Simulation summary

Within HSE06 hybrid DFT, Ga_Al point defect close to the interface of amorphous Al2O3 on amorphous In3GaZn2O8 (0.3 Å into the amorphous In3GaZn2O8 from interface 1, at a site bonded to 5 O) (remark: one site in one model; shallow levels aren't counted) is found to have a stable defect charge from VBM to CBM of amorphous In3GaZn2O8 of 0.00 e.